When the surface reaction HCN_ads → CH_ads + N_ads on CoAl(110), Al/Co termination is calculated with harmonic transition-state theory on r²SCAN+rVV10//rev-vdW-DF2 (remark: the same calculation in rev-vdW-DF2 missed its lab check on barriers; the slab's lower magnetic state isn't used), the log10 of the forward rate constant in s⁻¹ (200 °C) is -5.1, the log10 of the forward rate constant in s⁻¹ (300 °C) is -1.9, the log10 of the forward rate constant in s⁻¹ (400 °C) is 0.3, the log10 of the backward rate constant in s⁻¹ (300 °C, per site at unit coverages) is -2.3 and the log10 of the reaction probability per collision from the gas (300 °C) is 0.0. We ran harmonic transition-state theory on r²SCAN+rVV10//rev-vdW-DF2 on the splitting of SiH3OCH(CH3)2* into CH3CH(CH3)O* and SiH3* on the C54-TiSi2(111) surface with silicon as the outermost layer (remark: the same calculation in rev-vdW-DF2 missed its lab check on barriers; a lower path, on which other bonds change too, may exist; the barrier may be too low, as DFT didn't follow the whole path; DFT didn't follow the whole path) and found that its log10 of the forward rate constant in s⁻¹ (200 °C) is 3.7, its log10 of the forward rate constant in s⁻¹ (300 °C) is 5.0, its log10 of the forward rate constant in s⁻¹ (400 °C) is 5.9, its log10 of the backward rate constant in s⁻¹ (300 °C, per site at unit coverages) is 3.4 and its log10 of the reaction probability per collision from the gas (300 °C) is -6.3. We ran harmonic transition-state theory on RPBE//rev-vdW-DF2 on the elementary step RuO4* → RuO3* + O* on H-covered Ru(0001) with 11.8 preadsorbed H atoms per nm² (cell cross-section 1.02 nm^2) (remark: it may split as it lands; may be too fast, as any rise to the separated fragments isn't counted) and found that its log10 of the forward rate constant in s⁻¹ (200 °C) is 9.1, its log10 of the forward rate constant in s⁻¹ (300 °C) is 9.6 and its log10 of the forward rate constant in s⁻¹ (400 °C) is 10.1. When the reaction SiHF3* → SiHF2* + F* on Ir(111) is calculated with harmonic transition-state theory on optB88-vdW//rev-vdW-DF2 (remark: the same calculation in rev-vdW-DF2 missed its lab check on barriers; it probably has a faster way to split), the log10 of the forward rate constant in s⁻¹ (200 °C) is 1.0, the log10 of the forward rate constant in s⁻¹ (300 °C) is 2.8, the log10 of the forward rate constant in s⁻¹ (400 °C) is 4.2, the log10 of the backward rate constant in s⁻¹ (300 °C, per site at unit coverages) is 9.2 and the log10 of the reaction probability per collision from the gas (300 °C) is -10.0. We ran harmonic transition-state theory on r²SCAN+rVV10//rev-vdW-DF2 on CH3N(CH2)CH3* → CH3N(CH2)CH2* + H* on Mo(110) (remark: the same calculation in rev-vdW-DF2 missed its lab check on barriers) and found that its log10 of the forward rate constant in s⁻¹ (200 °C) is 7.3, its log10 of the forward rate constant in s⁻¹ (300 °C) is 8.2, its log10 of the forward rate constant in s⁻¹ (400 °C) is 8.9 and its log10 of the backward rate constant in s⁻¹ (300 °C, per site at unit coverages) is 1.9. When dissociation of adsorbed C2H2 into 2 adsorbed CH on Rh(111) at an O precoverage of 11.9 nm⁻² (cell cross-section 1.01 nm^2) is calculated with harmonic transition-state theory on optB88-vdW//rev-vdW-DF2 (remark: the same calculation in rev-vdW-DF2 missed its lab check on clean surfaces' barriers; the layer rearranges into a higher form than its reference, and a lower one may exist), the log10 of the forward rate constant in s⁻¹ (200 °C) is -3.3, the log10 of the forward rate constant in s⁻¹ (300 °C) is -0.5, the log10 of the forward rate constant in s⁻¹ (400 °C) is 1.6 and the log10 of the backward rate constant in s⁻¹ (300 °C, per site at unit coverages) is 0.1. When AlCl3* dissociation to AlCl2* and Cl* on the Al/Ni-terminated NiAl(110) surface at a preadsorbed Al coverage of 12.8 nm⁻² (cell cross-section 0.94 nm^2) is calculated with harmonic transition-state theory on r²SCAN+rVV10//rev-vdW-DF2 (remark: the same calculation in rev-vdW-DF2 missed its lab check on clean surfaces' barriers; the barrier may be too high, as the path starts above the reactants' lowest state; the surface itself rearranges; may be too fast, as any rise to the separated fragments isn't counted), the log10 of the forward rate constant in s⁻¹ (200 °C) is 7.7, the log10 of the forward rate constant in s⁻¹ (300 °C) is 8.6, the log10 of the forward rate constant in s⁻¹ (400 °C) is 9.3 and the log10 of the reaction probability per collision from the gas (300 °C) is 0.0. When *Mo(HCl)(NH)Cl3 → *Mo(NH)Cl3 + *HCl on β-Mo2N(001) (Mo/N-terminated) is calculated with harmonic transition-state theory on rev-vdW-DF2 (remark: this method missed its lab check on barriers; only an estimate, as no saddle converged), the log10 of the forward rate constant in s⁻¹ (200 °C) is 8.7, the log10 of the forward rate constant in s⁻¹ (300 °C) is 9.4 and the log10 of the forward rate constant in s⁻¹ (400 °C) is 10.0. When the reaction Ti(CH3)2Cp2* → Ti(CH2)(CH3)Cp2* + H* on Al-terminated Al3Ti(110) is calculated with harmonic transition-state theory on rev-vdW-DF2 (remark: this method missed its lab check on barriers; it probably has a faster way to split), the log10 of the forward rate constant in s⁻¹ (200 °C) is 1.9, the log10 of the forward rate constant in s⁻¹ (300 °C) is 3.7, the log10 of the forward rate constant in s⁻¹ (400 °C) is 5.1, the log10 of the backward rate constant in s⁻¹ (300 °C, per site at unit coverages) is 1.8 and the log10 of the reaction probability per collision from the gas (300 °C) is -8.4. We ran harmonic transition-state theory on r²SCAN+rVV10//rev-vdW-DF2 on the reaction Hf(N(CH3)2)2* → Hf(CH3NCH2)(N(CH3)2)* + H* on Hf/N-terminated HfN(100) (remark: the same calculation in rev-vdW-DF2 missed its lab check on barriers; the program warned about an electronic state; the barrier may be too low, as DFT didn't follow the whole path) and found that its log10 of the forward rate constant in s⁻¹ (200 °C) is 8.0, its log10 of the forward rate constant in s⁻¹ (300 °C) is 8.9, its log10 of the forward rate constant in s⁻¹ (400 °C) is 9.5 and its log10 of the backward rate constant in s⁻¹ (300 °C, per site at unit coverages) is 5.5. We ran harmonic transition-state theory on optB88-vdW//rev-vdW-DF2 on Ta(CH3O)2(NH)* → Ta(CH3O)(NH)* + CH3O* on the N-terminated ε-TaN(10-11) surface (remark: the same calculation in rev-vdW-DF2 missed its lab check on barriers; an earlier saddle may be higher) and found that its log10 of the forward rate constant in s⁻¹ (200 °C) is 0.6, its log10 of the forward rate constant in s⁻¹ (300 °C) is 2.8, its log10 of the forward rate constant in s⁻¹ (400 °C) is 4.4 and its log10 of the backward rate constant in s⁻¹ (300 °C, per site at unit coverages) is 3.8. We ran harmonic transition-state theory on optB88-vdW//rev-vdW-DF2 on breakdown of SiF2CH3 already adsorbed on Ni/Si-terminated NiSi(111) into CH3* and SiF2* (remark: the same calculation in rev-vdW-DF2 missed its lab check on barriers; a stray imaginary mode, so a lower structure may lie near) and found that its log10 of the forward rate constant in s⁻¹ (200 °C) is 2.2, its log10 of the forward rate constant in s⁻¹ (300 °C) is 4.0, its log10 of the forward rate constant in s⁻¹ (400 °C) is 5.3 and its log10 of the backward rate constant in s⁻¹ (300 °C, per site at unit coverages) is 1.1. We ran harmonic transition-state theory on rev-vdW-DF2 on the reaction HMe-amd* → Me-amd* + H* on Si-terminated NiSi2(111) (HMe-amd: N,N'-dimethylacetamidine, Me-amd: N,N'-dimethylacetamidinate) (remark: this method missed its lab check on barriers) and found that its log10 of the forward rate constant in s⁻¹ (200 °C) is 6.6, its log10 of the forward rate constant in s⁻¹ (300 °C) is 7.6, its log10 of the forward rate constant in s⁻¹ (400 °C) is 8.4, its log10 of the backward rate constant in s⁻¹ (300 °C, per site at unit coverages) is 4.6 and its log10 of the reaction probability per collision from the gas (300 °C) is 0.0. We ran harmonic transition-state theory on rev-vdW-DF2 on *CH3CH(CH3)NCHCNC(CH2)CH2 + *O → *CH3CH(CH2)NCHCNC(CH2)CH2 + *OH on Ni(111) (remark: this method missed its lab check on barriers) and found that its log10 of the forward rate constant in s⁻¹ (200 °C, per site at unit coverages) is -1.2, its log10 of the forward rate constant in s⁻¹ (300 °C, per site at unit coverages) is 1.2, its log10 of the forward rate constant in s⁻¹ (400 °C, per site at unit coverages) is 2.8 and its log10 of the backward rate constant in s⁻¹ (300 °C, per site at unit coverages) is 4.1. We ran harmonic transition-state theory on r²SCAN+rVV10//rev-vdW-DF2 on the reaction Ru(acac)3* → Ru(CH3C(O)CC(CH3)O)(acac)2* + H* on Al-terminated RuAl(100) precovered with 1.2 acac per nm² (1.61 nm² cell, acac: acetylacetonate) (remark: the same calculation in rev-vdW-DF2 missed its lab check on clean surfaces' barriers; the barrier may be too high, as the path starts above the reactants' lowest state; may be too fast, as any rise to the separated fragments isn't counted) and found that its log10 of the forward rate constant in s⁻¹ (200 °C) is -11.6, its log10 of the forward rate constant in s⁻¹ (300 °C) is -7.5 and its log10 of the forward rate constant in s⁻¹ (400 °C) is -4.6. When the reaction AlH(CH3)2Cl* + Ti(CH3)Cl2* → Al(CH3)2Cl* + TiH(CH3)Cl2* on Al-terminated γ-TiAl(110) is calculated with harmonic transition-state theory on rev-vdW-DF2 (remark: this method missed its lab check on barriers; a bond is so stretched that an adsorbate may be little more than its pieces; the saddle is only one stage's, and another may be higher; the barrier may be far too high, as the path may not begin at the reactant's lowest pose; the path may not begin at the reactant's pose; DFT didn't follow the whole path), the log10 of the forward rate constant in s⁻¹ (200 °C, per site at unit coverages) is 8.6, the log10 of the forward rate constant in s⁻¹ (300 °C, per site at unit coverages) is 9.2 and the log10 of the forward rate constant in s⁻¹ (400 °C, per site at unit coverages) is 9.6. We ran harmonic transition-state theory on rev-vdW-DF2 on the conversion of adsorbed NH3 and adsorbed bromine into adsorbed NH2 and adsorbed HBr on Al/Sc-terminated Al3Sc(111) (remark: this method missed its lab check on barriers) and found that its log10 of the forward rate constant in s⁻¹ (200 °C, per site at unit coverages) is -3.6, its log10 of the forward rate constant in s⁻¹ (300 °C, per site at unit coverages) is -1.0, its log10 of the forward rate constant in s⁻¹ (400 °C, per site at unit coverages) is 0.9 and its log10 of the backward rate constant in s⁻¹ (300 °C, per site at unit coverages) is 10.8. We ran harmonic transition-state theory on r²SCAN+rVV10//rev-vdW-DF2 on SiH2I* → SiH2* + I* on Cu(111) (remark: the same calculation in rev-vdW-DF2 missed its lab check on barriers) and found that its log10 of the forward rate constant in s⁻¹ (200 °C) is 13.0, its log10 of the forward rate constant in s⁻¹ (300 °C) is 12.9, its log10 of the forward rate constant in s⁻¹ (400 °C) is 12.8 and its log10 of the backward rate constant in s⁻¹ (300 °C, per site at unit coverages) is 10.2. When the conversion of adsorbed TiNF3 and adsorbed hydrogen into adsorbed TiNF2 and adsorbed HF on N/Ti-terminated TiN(100) is calculated with harmonic transition-state theory on optB88-vdW//rev-vdW-DF2 (remark: the same calculation in rev-vdW-DF2 missed its lab check on barriers; freeing the products takes more than this barrier; a reactant or product has no intact minimum), the log10 of the forward rate constant in s⁻¹ (200 °C, per site at unit coverages) is -5.7, the log10 of the forward rate constant in s⁻¹ (300 °C, per site at unit coverages) is -2.3 and the log10 of the forward rate constant in s⁻¹ (400 °C, per site at unit coverages) is 0.0. We ran harmonic transition-state theory on optB88-vdW//rev-vdW-DF2 on the elementary step SiCl2F2* → SiClF2* + Cl* on the Si-terminated (011) surface of IrSi (axes b < a < c) (remark: the same calculation in rev-vdW-DF2 missed its lab check on barriers) and found that its log10 of the forward rate constant in s⁻¹ (200 °C) is 4.0, its log10 of the forward rate constant in s⁻¹ (300 °C) is 5.5, its log10 of the forward rate constant in s⁻¹ (400 °C) is 6.4, its log10 of the backward rate constant in s⁻¹ (300 °C, per site at unit coverages) is -7.0 and its log10 of the reaction probability per collision from the gas (300 °C) is -6.8. When the reaction of Al(C2H5)* with H* forming Al* and C2H6* on Al/Ir-terminated IrAl(110) is calculated with harmonic transition-state theory on optB88-vdW//rev-vdW-DF2 (remark: the same calculation in rev-vdW-DF2 missed its lab check on barriers), the log10 of the forward rate constant in s⁻¹ (200 °C, per site at unit coverages) is -7.7, the log10 of the forward rate constant in s⁻¹ (300 °C, per site at unit coverages) is -4.2, the log10 of the forward rate constant in s⁻¹ (400 °C, per site at unit coverages) is -1.7 and the log10 of the backward rate constant in s⁻¹ (300 °C, per site at unit coverages) is 2.5. We ran harmonic transition-state theory on optB88-vdW//rev-vdW-DF2 on the decomposition of SiH2N(CH3)2* to N(CH3)2* + SiH2* on the Si-terminated (10-11) facet of hexagonal-phase MoSi2 (remark: the same calculation in rev-vdW-DF2 missed its lab check on barriers; the surface itself rearranges; further bonds break past the saddle) and found that its log10 of the forward rate constant in s⁻¹ (200 °C) is 9.6, its log10 of the forward rate constant in s⁻¹ (300 °C) is 10.2 and its log10 of the forward rate constant in s⁻¹ (400 °C) is 10.6. We ran harmonic transition-state theory on optB88-vdW//rev-vdW-DF2 on decomposition of surface-bound W(CH3NCH2) to W* and CH3NCH2* on Si-terminated tetragonal WSi2 (112) (remark: the same calculation in rev-vdW-DF2 missed its lab check on barriers; an earlier saddle may be higher) and found that its log10 of the forward rate constant in s⁻¹ (200 °C) is -2.5, its log10 of the forward rate constant in s⁻¹ (300 °C) is 0.3 and its log10 of the forward rate constant in s⁻¹ (400 °C) is 2.2. We ran harmonic transition-state theory on rev-vdW-DF2 on the elementary step CH2CCHCCH2* → CH2CCHCCH* + H* on the Si-terminated (011) surface of PtSi (axes b < a < c) (remark: this method missed its lab check on barriers) and found that its log10 of the forward rate constant in s⁻¹ (200 °C) is -0.1, its log10 of the forward rate constant in s⁻¹ (300 °C) is 2.0, its log10 of the forward rate constant in s⁻¹ (400 °C) is 3.6 and its log10 of the backward rate constant in s⁻¹ (300 °C, per site at unit coverages) is -0.2.